When Al-substituted rutile TiO2 (16-f.u. supercell, 2 Al_Ti, 1 oxygen vacancy) (lowest arrangement found, (101) film clamped to the lattice of IrO2, space group Cm, the ideal rutile cell's axes, single domain at 0 K and fixed strain) is calculated with r2SCAN+rVV10 with PBEsol's Born charges and ε∞ (remark: this method missed its lab check; the rutile cell can't hold a distortion that may lower it; a very soft mode makes the permittivity uncertain normal to the film; functionals give different space groups; for one orientation of the dopants; the cell is polar, so this may be a frozen ferroelectric's response; undoped rutile TiO2 comes out much too soft), the average static permittivity ⟨εs⟩ is 251, the static relative permittivity along the film normal is 444, the static dielectric tensor component εaa is 91.3, the static dielectric tensor component εbb is 77.4 and the c-axis static κ is 580.
When perovskite-structured SrHfO3 with 1 vacancy on the Sr sublattice and 1 on the O sublattice per 8 f.u. (lowest arrangement found, stress-free, space group Pm, pseudocubic axes a ≤ b ≤ c, single domain at 0 K and fixed strain) is calculated with DFT-PBEsol (remark: the same calculation in r2SCAN+rVV10 missed its lab check), the average static permittivity ⟨εs⟩ is 26.1, the static dielectric tensor component εaa is 26.4, the static dielectric tensor component εbb is 25.3 and the c-axis static κ is 26.7.
We ran r2SCAN+rVV10 with PBEsol's Born charges and ε∞ on TiO2 (rutile phase, 8-f.u. supercell, 6 Ti replaced with Ge) (one quasi-random cell, stress-free, space group Imm2, the ideal rutile cell's axes a ≤ b, single domain at 0 K and fixed strain) (remark: this method missed its lab check; functionals disagree over twofold along one direction; undoped rutile TiO2 comes out much too soft) and found that its average static permittivity ⟨εs⟩ is 35.6, its static dielectric tensor component εaa is 44.7, its static dielectric tensor component εbb is 44.7 and its c-axis static κ is 17.5.
When the perovskite compound LaLuO3 ((001) film at +3% biaxial strain, space group P21/m, pseudocubic axes a ≤ b, single domain at 0 K and fixed strain) is calculated with r2SCAN+rVV10 with PBEsol's Born charges and ε∞ (remark: not checked against measurements), the average static permittivity ⟨εs⟩ is 35.5, the static relative permittivity along the film normal is 25.2, the static dielectric tensor component εaa is 38.6, the static dielectric tensor component εbb is 42.9 and the c-axis static κ is 25.1.
When Ti-doped tetragonal HfO2 (P42/nmc) with 6.25% of the cation sites substituted (clamped to the polar phase's (111) plane at 0% biaxial strain, in its own lowest orientation, one quasi-random Hf30Ti2O64 cell) is calculated with r2SCAN+rVV10 (remark: this method missed its lab check; the tetragonal cell is distorted, and is tetragonal only on average; functionals disagree widely), the one third of the trace of the static dielectric tensor at fixed strain is 207.1, the static relative permittivity perpendicular to the film plane, strain held fixed, 4-fold axis inclined about 55° to the normal is 41.5, the smallest principal value of εr^S (static) is 17.7, the middle eigenvalue of the static dielectric tensor at fixed strain is 49.3 and the highest principal static relative permittivity at constant strain is 554.2.
When V-doped m-Hf0.5Zr0.5O2 (space group P21/c), 12.5% V and 3.12% charge-compensating vacancies on the cation sites (stress-free, one quasi-random Zr14Hf13V4O64 cell) is calculated with DFT (LDA), the one third of the trace of the static dielectric tensor at fixed strain is 20.5, the smallest principal value of εr^S (static) is 17.0, the middle eigenvalue of the static dielectric tensor at fixed strain is 21.6 and the highest principal static relative permittivity at constant strain is 22.9.
When the tetragonal (P42/nmc) phase of HfO2 doped with Tb on 12.5% of cation sites, with 3.12% of the O sites vacant for charge compensation (stress-free, one quasi-random Hf28Tb4O62 cell) is calculated with DFT-HSE06 (remark: the same calculation in r2SCAN+rVV10 missed its lab check; the tetragonal cell is distorted, and is tetragonal only on average; the cell is held, and may deform if free), the one third of the trace of the static dielectric tensor at fixed strain is 37.6, the smallest principal value of εr^S (static) is 28.2, the middle eigenvalue of the static dielectric tensor at fixed strain is 31.4 and the highest principal static relative permittivity at constant strain is 53.3.
We ran r2SCAN+rVV10 with PBEsol's Born charges and ε∞ on TiO2 (rutile phase, 8-f.u. supercell, 2 Ti replaced with Hf) (one quasi-random cell, stress-free, space group P1, the ideal rutile cell's axes a ≤ b, single domain at 0 K and fixed strain) (remark: this method missed its lab check; the cell is polar, so this may be a frozen ferroelectric's response; undoped rutile TiO2 comes out much too soft) and found that its average static permittivity ⟨εs⟩ is 96.6, its static dielectric tensor component εaa is 93.3, its static dielectric tensor component εbb is 102 and its c-axis static κ is 94.1.
When Hf0.5Zr0.5O2:Dy (6.25 cat%) in the monoclinic P21/c phase with compensating V_O on 1.56% of sites (stress-free, one quasi-random Hf15Zr15Dy2O63 cell) is calculated with DFT-HSE06, the one third of the trace of the static dielectric tensor at fixed strain is 17.9, the smallest principal value of εr^S (static) is 15.5, the middle eigenvalue of the static dielectric tensor at fixed strain is 18.3 and the highest principal static relative permittivity at constant strain is 19.8.
When m-HfO2 (space group P21/c) with substitutional Y at 12.5% and Si at 6.25% of cation sites plus charge-compensating vacancies at 3.12% of O sites (stress-free, one quasi-random Hf26Y4Si2O62 cell) is calculated with DFT-HSE06, the one third of the trace of the static dielectric tensor at fixed strain is 16.2, the smallest principal value of εr^S (static) is 14.5, the middle eigenvalue of the static dielectric tensor at fixed strain is 16.5 and the highest principal static relative permittivity at constant strain is 17.6.
We ran r2SCAN+rVV10 on the polar Pca2₁ phase of Hf0.5Zr0.5O2 with 6.25 cat.% Ce ((111) film at +1% biaxial strain, one quasi-random Hf15Zr15Ce2O64 cell) (remark: not checked against measurements) and found that its one third of the trace of the static dielectric tensor at fixed strain is 25.2, its static dielectric constant perpendicular to the film plane at constant strain is 24.6, its one third of the trace of the optical dielectric tensor is 5.03, its static dielectric constant along the long a axis at fixed strain is 21.6, its ε22(0), electronic plus ionic, at fixed strain is 27.2 and its polar-axis (c) static dielectric constant, strain-clamped is 26.8.
When perovskite LaScO3 ((001) film at -1% biaxial strain, space group P21/m, pseudocubic axes a ≤ b, single domain at 0 K and fixed strain) is calculated with DFT (LDA) (remark: not checked against measurements), the average static permittivity ⟨εs⟩ is 28.7, the static relative permittivity along the film normal is 30.5, the static dielectric tensor component εaa is 26.8, the static dielectric tensor component εbb is 28.9 and the c-axis static κ is 30.5.
We ran DFT-r2SCAN on ZrO2:La (18.8 cat%) in the monoclinic P21/c phase with compensating V_O on 4.69% of sites (stress-free, one quasi-random Zr26La6O61 cell) and found that its one third of the trace of the static dielectric tensor at fixed strain is 21.8, its smallest principal value of εr^S (static) is 19.2, its middle eigenvalue of the static dielectric tensor at fixed strain is 22.3 and its highest principal static relative permittivity at constant strain is 23.9.
We ran DFT-PBEsol on Pca2_1 ZrO2:Si (6.25% of cation sites) with the dopants placed in successive adjacent cation planes perpendicular to the polar phase's c axis (stress-free, Zr30Si2O64 cell) and found that its one third of the trace of the static dielectric tensor at fixed strain is 28.0, its static dielectric constant along the long a axis at fixed strain is 21.8, its ε22(0), electronic plus ionic, at fixed strain is 29.7 and its polar-axis (c) static dielectric constant, strain-clamped is 32.5.
We ran r2SCAN+rVV10 on ZrO2:Ga (12.5 cat%) in the monoclinic P21/c phase with compensating V_O on 3.12% of sites (clamped to the polar phase's (001) plane at -2% biaxial strain, in its own lowest orientation, one quasi-random Zr28Ga4O62 cell) (remark: not checked against measurements) and found that its one third of the trace of the static dielectric tensor at fixed strain is 19.1, its static ε^S33 in the film frame, long axis along the normal and twofold axis in the plane is 17.0, its one third of the trace of the optical dielectric tensor is 4.81, its smallest principal value of εr^S (static) is 16.7, its middle eigenvalue of the static dielectric tensor at fixed strain is 19.6 and its highest principal static relative permittivity at constant strain is 20.9.
When polar orthorhombic (Pca21) ZrO2 with Y on 6.25% of the cation sites and compensating vacancies on 1.56% of the O sites ((001) film at +2% biaxial strain, one quasi-random Zr30Y2O63 cell) is calculated with DFT-PBEsol (remark: not checked against measurements), the one third of the trace of the static dielectric tensor at fixed strain is 29.0, the static dielectric constant perpendicular to the film plane at constant strain is 30.6, the one third of the trace of the optical dielectric tensor is 5.41, the static dielectric constant along the long a axis at fixed strain is 23.8, the ε22(0), electronic plus ionic, at fixed strain is 32.7 and the polar-axis (c) static dielectric constant, strain-clamped is 30.6.